## Y4CoNi3Sn2 (Cm)
r2SCAN meta-GGA results
average distance d<sub>avg</sub> from Ni to the 9 nearest atoms: 2.756 Å
average distance d<sub>avg</sub> from Co to the 9 nearest atoms: 2.744 Å

## CuGeNi<sub>5</sub>Sc<sub>2</sub> (Cm)
r2SCAN meta-GGA results
average distance d<sub>avg</sub> from Ni to the 9 nearest atoms: 2.514 Å
average distance d<sub>avg</sub> from Cu to the 9 nearest atoms: 2.496 Å

## Ti4Ni2Al5 (P2/m)
r2SCAN meta-GGA results
average distance d<sub>avg</sub> from Ni to the 9 nearest atoms: 2.504 Å